At the r2SCAN + spin-orbit coupling level, YSc2Ni9 [R-3m, #166] shows a magnetic anisotropy energy density of -0.33 MJ/m³ and a MCA energy of -0.036 meV per magnetic atom.

At the r2SCAN + spin-orbit coupling level, K2Mn2C12O12·2H2O [P21/c, #14] shows a magnetic anisotropy energy density of 0.0081 MJ/m³ and a MCA energy of 0.0094 meV per magnetic atom.

At the r2SCAN + spin-orbit coupling level, Sc2NbFe9 [R-3m, #166] shows a magnetic anisotropy energy density of -0.57 MJ/m³ and a MCA energy of -0.066 meV per magnetic atom.

At the r2SCAN + spin-orbit coupling level, VMn2CoIr2Ga2 [P-4m2, #115] shows a magnetic anisotropy energy density of -0.79 MJ/m³ and a MCA energy of -0.13 meV per magnetic atom.

According to r2SCAN + spin-orbit coupling, VCrPt2 [Cmmm, #65] has a magnetic anisotropy energy density of 0.078 MJ/m³ and a MCA energy of 0.014 meV per magnetic atom.

At the r2SCAN + spin-orbit coupling level, YMoFe [R-3m, #166] shows a magnetic anisotropy energy density of 0.40 MJ/m³, a MCA energy of 0.14 meV per magnetic atom, a magnetocrystalline anisotropy field μ₀H_A of 4.1 T, a magnetic hardness parameter κ of 2.86 and an upper limit of the energy product of 12 kJ/m³.

At the r2SCAN + spin-orbit coupling level, ScTiCoRh [P4mm, #99] shows a magnetic anisotropy energy density of -0.0046 MJ/m³ and a MCA energy of -0.0017 meV per magnetic atom.

At the r2SCAN + spin-orbit coupling level, MnFe2Ga3 [Cmmm, #65] shows a magnetic anisotropy energy density of 0.024 MJ/m³ and a MCA energy of 0.0039 meV per magnetic atom.

At the r2SCAN + spin-orbit coupling level, MnFe2InC [C2/m, #12] shows a magnetic anisotropy energy density of 0.27 MJ/m³ and a MCA energy of 0.035 meV per magnetic atom.

According to r2SCAN + spin-orbit coupling, CoRh4Pt [P4/mmm] has a magnetic anisotropy energy density of 0.19 MJ/m³ and a MCA energy of 0.095 meV per magnetic atom.

According to r2SCAN + spin-orbit coupling, V3Fe4Ga [R-3m, #166] has a magnetic anisotropy energy density of -0.067 MJ/m³ and a MCA energy of -0.0060 meV per magnetic atom.

According to r2SCAN + spin-orbit coupling, Ni5Si [Cm] has a magnetic anisotropy energy density of 0.13 MJ/m³ and a MCA energy of 0.025 meV per magnetic atom.